First-principles data

formula  system  method  ν_harm [cm-1]  harmonic vibrational frequency (64-site supercell, single k-point) [cm-1]  harmonic wavenumber after ¹⁶O → ¹⁸O isotopic substitution of the defect's oxygen [cm-1]
zinc-blende AlAs  silicon incorporated on the aluminum sublattice adjacent to oxygen incorporated on the arsenic sublattice, charge +1, C3v symmetry, local vibrational mode: the highest of 5, 2-fold degenerate  r2SCAN meta-GGA  479  478  459